1. NaAlS2 (P-3m1, No. 164): DFT-PBEsol (remark: doubtful) hole effective mass (harmonic mean over directions) 0.736 mₑ
2. Mg3AlGaSe6 (R3m, No. 160): DFT-PBEsol (remark: doubtful: the gap is so narrow that the bands may be inverted) hole effective mass (harmonic mean over directions) 0.329 mₑ
3. RbK2TaSe4 (I-42m, No. 121): DFT-PBEsol hole effective mass (harmonic mean over directions) 1.247 mₑ, Γ-point frequency of the computational cell's topmost phonon branch 271.9 cm⁻¹
4. Sc2MoN4 (Fddd, No. 70): DFT-PBEsol hole effective mass (harmonic mean over directions) 0.889 mₑ, G_Hill 57.89 GPa, aggregate Young's modulus Y (VRH) 154.1 GPa, Γ-point frequency of the computational cell's topmost phonon branch 903.3 cm⁻¹, Voigt-Reuss-Hill Poisson ratio ν_VRH 0.331, polycrystalline longitudinal elastic wave velocity vl 7.079 km/s
5. NaPtPS2O2 (Ima2, No. 46): DFT-r2SCAN (remark: doubtful) hole effective mass (harmonic mean over directions) 2.776 mₑ
6. Li2ZnSnSTe3 (Cm, No. 8): optB88-vdW (remark: doubtful) hole effective mass (harmonic mean over directions) 0.599 mₑ
7. Al3PAsSb (Cm, No. 8): SOGGA hole effective mass (harmonic mean over directions) 0.237 mₑ
8. Si3GeSn2 (I-4m2, No. 119): GLLB-SC hole effective mass (harmonic mean over directions) 0.117 mₑ